| crystal | case | functional | remark | result |
|---|---|---|---|---|
| dehydrated amorphous SiO₂ with strained, exposed Si sites and 1.4 free OH/nm² | C atom (in C4H10N; bonded to 2 H, N and C; one of 2 alike) of reacted SiH2(NEt2)2 (split into C4H12NSi (on O) and C4H10N (on Si)), adsorption density 0.69 nm⁻² | PBEsol ΔSCF on r2SCAN+rVV10 geometries | not checked against measurements; one small patch, and a learned potential made the glass; the surface is metastable, as it has a lower form; other products may be lower | core-level C 1s binding-energy shift (relative to C bonded to 2 H, N and C in gaseous SiH2(NEt2)2) 0.00 eV |
| a-Ga-Zn-O (cation ratio Ga:Zn = 1:2) | Zn atom (bonded to 4 O; 3.74 Å from the defect) at an O vacancy holding one H (charge -1; as H on metal; the missing O was bonded to 1 Ga and 3 Zn; nearest metals Zn at 1.5 Å, Zn at 1.6 Å, Zn at 1.8 Å, Zn at 2.0 Å and Zn at 3.3 Å) | r2SCAN | not checked against measurements; a learned potential made the glass; metals trap two of the electrons, and in HSE06 such forms are almost never as stable as charge +1; without the cell's charged background, about 0.2 eV higher per unit of positive charge; with the core hole its sign may differ | initial-state Zn 1s binding-energy shift (relative to its element's mean in the defect-free film) 0.06 eV; initial-state Zn 1s binding-energy shift (relative to the same atom without the defect) 0.07 eV |